First-principles data

RhCu4Al5 [P4/m] by OFR2 → formation energy -0.39 eV/atom
NbV2S6 [R-3] by rVV10 → formation energy -1.03 eV/atom
AuGaS2 [I-42d] by rVV10 (remark: doubtful: it includes the strain energy of another functional's geometry) → formation energy -0.43 eV/atom
V3GeS8 [Immm] by DFT (r2SCAN) → formation energy -0.74 eV/atom
AsBi3P2 [Cm] by rVV10 → formation energy 0.11 eV/atom
Fr3CsBr4I4 [Amm2] by DFT (r2SCAN) → formation energy -1.36 eV/atom
KRbS [P42/mmc] by r²SCAN+rVV10 (remark: doubtful: it includes the strain energy of another functional's geometry) → formation energy -1.26 eV/atom
In2Al2P3As [P-4m2] by DFT (PBEsol) → formation energy -0.36 eV/atom
SrZnOTe [P63mc] by DFT (r2SCAN) → formation energy -1.84 eV/atom
Mg3Si2 [P4/mbm] by DFT (PBEsol) → formation energy -0.08 eV/atom
BaSr2Mg [Fm-3m] by rev-vdW-DF2 → formation energy 0.02 eV/atom
HfZr2S4Se2 [Cm] by DFT-LDA → formation energy -1.59 eV/atom